First-principles data

monoclinic As4TeTh5 (C2/m, monoclinic) by r2SCAN → B_0 99 GPa
monoclinic InS2 (C2/m, monoclinic) by r2SCAN+rVV10 → B_0 38 GPa
orthorhombic AuRb3Sn4 (Pmmn, orthorhombic) by r2SCAN+rVV10 → B_0 18 GPa
monoclinic Cu2GaTe3 (Cc, monoclinic) by r2SCAN → B_0 57 GPa
BSZr2 MAX phase by r2SCAN → B_0 148 GPa
tetragonal AgBi2Ho (P4/nmm, tetragonal) by r2SCAN+rVV10 → B_0 69 GPa
wurtzite AsGa by r2SCAN → B_0 72 GPa [observed: AsGa (cubic, F-43m): bulk modulus 75 GPa]
cubic LuRh2Sc (Fm-3m, cubic) by r2SCAN → B_0 142 GPa
ilmenite NiO3Ti by r2SCAN+U → B_0 201 GPa
hexagonal CoHfSn (P-62m, hexagonal) by r2SCAN → B_0 149 GPa
orthorhombic Ag2Sn3Sr2 (Cmcm, orthorhombic) by r2SCAN+rVV10 → B_0 52 GPa
trigonal CoCuSc2Sn2 (P3m1, trigonal) by LDA → B_0 112 GPa
SmPd2Ga (Pnma) by r2SCAN → B_0 114 GPa
Pd5Te (C2/m) by r2SCAN → B_0 146 GPa
orthorhombic AcRhSr (Pnma, orthorhombic) by r2SCAN → B_0 35 GPa
orthorhombic BNi3Th (Imma, orthorhombic) by r2SCAN+rVV10 → B_0 164 GPa